Computed values

Calculations on AlBAs2 (Cm, no. 8) with revTPSS yield a calculated bandgap energy of 0.5 eV.

With TM, we obtain for Ca2Pb3O8 (C2/m, no. 12) a CBM effective mass of 0.32 m_0.